Calculated properties

| Formula | Symmetry | Functional | Result |
|---|---|---|---|
| ScMgPd2 | P4/mmm | r2SCAN | ωp 6.27 eV; vF,rms 7.73 ×10⁵ m/s; ρλ 10.0 ×10⁻¹⁶ Ω m²; smallest intraband plasma frequency 6.06 eV; ħω_p (max) 6.65 eV; figure of merit ρλ along the optimal transport axis 8.49 ×10⁻¹⁶ Ω m² |
| YNi4Ga8 | I4/mmm, no. 139 | r2SCAN | ωp 4.45 eV; vF,rms 5.80 ×10⁵ m/s; ρλ 15.9 ×10⁻¹⁶ Ω m²; smallest intraband plasma frequency 4.18 eV; ħω_p (max) 4.57 eV; figure of merit ρλ along the optimal transport axis 15.5 ×10⁻¹⁶ Ω m² |
| AuGaSn | F-43m, no. 216 | r2SCAN | ωp 7.05 eV; vF,rms 11.8 ×10⁵ m/s; ρλ 12.0 ×10⁻¹⁶ Ω m² |
| MgMnZn4 | F-43m, no. 216 | r2SCAN | ωp 3.71 eV; vF,rms 6.06 ×10⁵ m/s; ρλ 23.3 ×10⁻¹⁶ Ω m² |
| W2CoP3 | C2/m, no. 12 | r2SCAN | ωp 2.36 eV; vF,rms 2.62 ×10⁵ m/s; ρλ 25.1 ×10⁻¹⁶ Ω m²; smallest intraband plasma frequency 1.96 eV; ħω_p (max) 2.93 eV; figure of merit ρλ along the optimal transport axis 17.2 ×10⁻¹⁶ Ω m² |
| Sr2InAl | P4/mmm, no. 123 | r2SCAN | ωp 5.25 eV; vF,rms 7.98 ×10⁵ m/s; ρλ 15.1 ×10⁻¹⁶ Ω m²; smallest intraband plasma frequency 5.13 eV; ħω_p (max) 5.31 eV; figure of merit ρλ along the optimal transport axis 14.3 ×10⁻¹⁶ Ω m² |
| lutetium tritelluride (LuTe3) | Cmcm, no. 63 | r2SCAN+rVV10 | ωp 6.11 eV; vF,rms 14.9 ×10⁵ m/s; ρλ 20.2 ×10⁻¹⁶ Ω m²; smallest intraband plasma frequency 0.59 eV; ħω_p (max) 7.67 eV; figure of merit ρλ along the optimal transport axis 13.0 ×10⁻¹⁶ Ω m² |
| Ca2Ni3PtAs4 | P-4m2, no. 115 | r2SCAN | ωp 3.78 eV; vF,rms 4.32 ×10⁵ m/s; ρλ 16.6 ×10⁻¹⁶ Ω m²; smallest intraband plasma frequency 3.47 eV; ħω_p (max) 3.92 eV; figure of merit ρλ along the optimal transport axis 15.1 ×10⁻¹⁶ Ω m² |
| Ti10GaSb5 | I422, no. 97 | r2SCAN | ωp 2.10 eV; vF,rms 1.90 ×10⁵ m/s; ρλ 23.0 ×10⁻¹⁶ Ω m²; smallest intraband plasma frequency 1.70 eV; ħω_p (max) 2.74 eV; figure of merit ρλ along the optimal transport axis 15.0 ×10⁻¹⁶ Ω m² |
| ErCu4Au | F-43m | r2SCAN | ωp 3.71 eV; vF,rms 3.69 ×10⁵ m/s; ρλ 15.5 ×10⁻¹⁶ Ω m² |
| Pt2PdSb | P4/mmm, no. 123 | r2SCAN | ωp 4.46 eV; vF,rms 3.55 ×10⁵ m/s; ρλ 11.1 ×10⁻¹⁶ Ω m²; smallest intraband plasma frequency 3.98 eV; ħω_p (max) 5.28 eV; figure of merit ρλ along the optimal transport axis 7.73 ×10⁻¹⁶ Ω m² |
| CaZn2Al | Cmcm, no. 63 | r2SCAN | ωp 4.88 eV; vF,rms 7.12 ×10⁵ m/s; ρλ 15.9 ×10⁻¹⁶ Ω m²; smallest intraband plasma frequency 3.81 eV; ħω_p (max) 5.39 eV; figure of merit ρλ along the optimal transport axis 13.2 ×10⁻¹⁶ Ω m² |
| V5WRu4 | P4/mmm, no. 123 | r2SCAN | ωp 4.69 eV; vF,rms 3.63 ×10⁵ m/s; ρλ 8.99 ×10⁻¹⁶ Ω m²; smallest intraband plasma frequency 4.01 eV; ħω_p (max) 4.99 eV; figure of merit ρλ along the optimal transport axis 7.92 ×10⁻¹⁶ Ω m² |
| Bi2NiCoO6 | P21/c, no. 14 | r2SCAN+U | ωp 1.60 eV; vF,rms 1.74 ×10⁵ m/s; ρλ 35.4 ×10⁻¹⁶ Ω m²; smallest intraband plasma frequency 1.32 eV; ħω_p (max) 2.00 eV; figure of merit ρλ along the optimal transport axis 24.6 ×10⁻¹⁶ Ω m² |
| WCrB2 | I-4m2, no. 119 | r2SCAN | ωp 2.34 eV; vF,rms 2.73 ×10⁵ m/s; ρλ 26.5 ×10⁻¹⁶ Ω m²; smallest intraband plasma frequency 2.02 eV; ħω_p (max) 2.49 eV; figure of merit ρλ along the optimal transport axis 23.4 ×10⁻¹⁶ Ω m² |
| Cs3MgBr6 | Cmc21, no. 36 | r2SCAN+rVV10 | ωp 2.02 eV; vF,rms 12.0 ×10⁵ m/s; ρλ 144 ×10⁻¹⁶ Ω m²; smallest intraband plasma frequency 0.01 eV; ħω_p (max) 3.49 eV; figure of merit ρλ along the optimal transport axis 48.1 ×10⁻¹⁶ Ω m² |
| Ca2AgGa5 | Cmcm, no. 63 | r2SCAN | ωp 3.84 eV; vF,rms 5.80 ×10⁵ m/s; ρλ 20.7 ×10⁻¹⁶ Ω m²; smallest intraband plasma frequency 2.62 eV; ħω_p (max) 4.75 eV; figure of merit ρλ along the optimal transport axis 13.8 ×10⁻¹⁶ Ω m² |
| Au4GaGe | P4/mmm, no. 123 | r2SCAN | ωp 7.64 eV; vF,rms 10.9 ×10⁵ m/s; ρλ 9.49 ×10⁻¹⁶ Ω m²; smallest intraband plasma frequency 7.56 eV; ħω_p (max) 7.68 eV; figure of merit ρλ along the optimal transport axis 9.40 ×10⁻¹⁶ Ω m² |
| La5PdGe2 | Pbam, no. 55 | r2SCAN | ωp 1.58 eV; vF,rms 2.19 ×10⁵ m/s; ρλ 46.3 ×10⁻¹⁶ Ω m²; smallest intraband plasma frequency 1.16 eV; ħω_p (max) 2.13 eV; figure of merit ρλ along the optimal transport axis 26.8 ×10⁻¹⁶ Ω m² |
| Pt3Au | R-3m, no. 166 | r2SCAN | ωp 6.81 eV; vF,rms 4.75 ×10⁵ m/s; ρλ 5.91 ×10⁻¹⁶ Ω m²; smallest intraband plasma frequency 5.49 eV; ħω_p (max) 7.38 eV; figure of merit ρλ along the optimal transport axis 4.91 ×10⁻¹⁶ Ω m² |
| La3Sn | Pm-3m, no. 221 | r2SCAN | ωp 4.01 eV; vF,rms 3.92 ×10⁵ m/s; ρλ 12.8 ×10⁻¹⁶ Ω m²; spin polarisation of the current -11 % |
| Pd12CuB4 | Im-3, no. 204 | r2SCAN | ωp 3.61 eV; vF,rms 4.06 ×10⁵ m/s; ρλ 17.0 ×10⁻¹⁶ Ω m² |
| La2Rh2Au3 | C2/m | r2SCAN | ωp 3.10 eV; vF,rms 4.24 ×10⁵ m/s; ρλ 23.6 ×10⁻¹⁶ Ω m²; smallest intraband plasma frequency 2.65 eV; ħω_p (max) 3.58 eV; figure of merit ρλ along the optimal transport axis 19.4 ×10⁻¹⁶ Ω m² |
| Rh2NbSn | I4/mmm, no. 139 | r2SCAN | ωp 3.68 eV; vF,rms 3.87 ×10⁵ m/s; ρλ 16.1 ×10⁻¹⁶ Ω m²; smallest intraband plasma frequency 3.37 eV; ħω_p (max) 3.82 eV; figure of merit ρλ along the optimal transport axis 14.6 ×10⁻¹⁶ Ω m² |